Task: estimate the HSE06 hybrid DFT result for a neutral vacancy on the oxygen sublattice (site 4 of 4) in Zn$_{6}$CdO$_{7}$ (space group No. 44) (28-atom simulation cell, with respect to the elemental phases).
Answer: ΔE$_{f}$ 2.79 eV

Task: estimate the SevenNet-0 (machine-learned potential) result for a neutral Ge vacancy (site 1 of 2) in SnGe3O8 (space group P2/m) (48-atom cell, from the pure elements).
Answer: ΔE$_{f}$ 11.53 eV

Q: What does r2SCAN+rVV10 give for neutral interstitial oxygen in Fe$_{7}$Hf$_{2}$ (space group No. 12) (in the hafnium-rich limit, using a cell of 36 atoms) (remark: doubtful: it includes the strain energy of another functional's geometry)?
A: The ΔE$_{f}$ is -3.45 eV.

Task: estimate the PET-OMat-S (machine-learned potential) result for a neutral Pt-on-Ni antisite (next to 4 Fe, 4 Ni and 4 Pt) in Fe3Pt2Ni7 (space group P4/mmm) (48-atom cell, from the pure elements).
Answer: ΔE$_{f}$ 0.01 eV

Q: What does r2SCAN+SOC give for a neutral calcium-on-barium antisite in PdCa$_{3}$Ba (space group No. 221) (35-atom simulation cell, with respect to the elemental phases) (remark: doubtful: it includes the strain energy of another functional's geometry)?
A: The ΔE$_{f}$ is 0.01 eV.

Q: What does HSE06 hybrid DFT give for a neutral native indium interstitial in ordered InAs$_{0.4}$Sb$_{0.6}$ (space group No. 12) (30-atom simulation cell, with respect to the elemental phases) (remark: doubtful: it includes the strain energy of another functional's geometry)?
A: The ΔE$_{f}$ is 0.27 eV.

Q: What does r2SCAN-L give for a neutral vacancy on the copper sublattice (next to 3 Ca and 6 In) in InCuCa (space group No. 157) (27-atom simulation cell, with respect to the elemental phases) (remark: doubtful: it includes the strain energy of another functional's geometry)?
A: The ΔE$_{f}$ is 0.34 eV.

Q: What does HSE06 hybrid DFT give for a neutral vacancy on the niobium sublattice in NbSc$_{2}$LiO$_{6}$ (space group No. 146) (40-atom simulation cell, with respect to the elemental phases)?
A: The ΔE$_{f}$ is 17.10 eV.

Task: estimate the HSE06 hybrid DFT result for a neutral vacancy on the hafnium sublattice in NiMoTiHf (space group No. 99) (32-atom simulation cell, with respect to the elemental phases) (remark: doubtful: it includes the strain energy of another functional's geometry).
Answer: ΔE$_{f}$ 3.80 eV

Task: estimate the PET-OMat-S (machine-learned potential) result for a neutral vacancy on the zirconium sublattice in Pt$_{2}$ZrSe$_{4}$Te$_{2}$ (space group No. 156) (36-atom simulation cell, with respect to the elemental phases) (remark: doubtful: it includes the strain energy of another functional's geometry).
Answer: ΔE$_{f}$ 4.32 eV

Task: estimate the r2SCAN meta-GGA result for a neutral Sn-on-Mg antisite (next to 3 Mg, 1 Sn and 12 Zn) in Mg3Zn8Sn (space group P3m1) (36-atom cell, from the pure elements).
Answer: ΔE$_{f}$ 1.00 eV

Task: estimate the r2SCAN meta-GGA result for a neutral copper-on-rhodium antisite in Al$_{8}$CuRh$_{2}$ (space group No. 12) (33-atom simulation cell, with respect to the elemental phases).
Answer: ΔE$_{f}$ 2.07 eV

Q: What does MACE-MPA-0 (machine-learned potential) give for a neutral vacancy on the palladium sublattice (12-fold site) in SnPd$_{2}$ (space group No. 189) (in the tin-rich limit, using a cell of 27 atoms)?
A: The ΔE$_{f}$ is 0.11 eV.

Task: estimate the r2SCAN+D3(BJ) result for a neutral sulfur-on-selenium antisite (site 4 of 4) in VW$_{3}$S$_{4}$Se$_{4}$ (space group No. 8) (24-atom simulation cell, with respect to the elemental phases).
Answer: ΔE$_{f}$ -0.54 eV

Q: What does MACE-MPA-0 (machine-learned potential) give for a neutral vacancy on the actinium sublattice in YAcNa$_{2}$Se$_{4}$ (space group No. 10) (32-atom simulation cell, with respect to the elemental phases)?
A: The ΔE$_{f}$ is 7.24 eV.

Task: estimate the TM result for a neutral Cs vacancy in CsNiC2N2Cl (space group I4/mmm) (28-atom cell, from the pure elements) (remark: doubtful: it includes the strain energy of another functional's geometry).
Answer: ΔE$_{f}$ 4.42 eV

Q: What does MS0 give for a neutral vacancy on the hafnium sublattice in Pd$_{6}$HfSc (space group No. 194) (32-atom simulation cell, with respect to the elemental phases) (remark: doubtful: it includes the strain energy of another functional's geometry)?
A: The ΔE$_{f}$ is 5.98 eV.

Q: What does DFT (PBEsol) give for a neutral vacancy on the selenium sublattice (next to 2 Sr and 3 Y) in AgYSrSe$_{3}$ (space group No. 12) (36-atom simulation cell, with respect to the elemental phases) (remark: doubtful: it relaxed to a cell whose proportions differ from the given one's by over 8%)?
A: The ΔE$_{f}$ is 3.17 eV.

Task: estimate the PET-MAD-S 1.6+D3(BJ) (machine-learned potential) result for a neutral tellurium-on-germanium antisite in HgCuAgGeTe$_{4}$ (space group No. 82) (32-atom simulation cell, with respect to the elemental phases).
Answer: ΔE$_{f}$ 1.40 eV

Task: estimate the HSE06 hybrid DFT result for a neutral aluminum-on-rhodium antisite in Al$_{4}$Pd$_{2}$RhLa (space group No. 166) (32-atom simulation cell, with respect to the elemental phases) (remark: doubtful: it includes the strain energy of another functional's geometry).
Answer: ΔE$_{f}$ 2.62 eV

Task: estimate the DFT (PBEsol) result for a neutral vacancy on the zirconium sublattice (site 1 of 3) in Zr$_{4}$Hf$_{2}$CN$_{5}$ (space group No. 47) (48-atom simulation cell, with respect to the elemental phases) (remark: doubtful).
Answer: ΔE$_{f}$ 4.68 eV

Q: What does GAM give for a neutral vacancy on the indium sublattice (site 2 of 4) in In$_{8}$P$_{5}$As$_{2}$Sb (space group No. 38) (32-atom simulation cell, with respect to the elemental phases) (remark: doubtful: it includes the strain energy of another functional's geometry)?
A: The ΔE$_{f}$ is 1.31 eV.

Q: What does r2SCAN meta-GGA give for a neutral vacancy on the sulfur sublattice in a sheet of TiHfSSe$_{3}$ (36-atom simulation cell, with respect to the elemental phases)?
A: The ΔE$_{f}$ is 2.38 eV.

Task: estimate the r2SCAN+rVV10 result for a neutral Ni vacancy in IrNiCu2Al4 (space group Cmm2) (32-atom cell, from the pure elements).
Answer: ΔE$_{f}$ 1.91 eV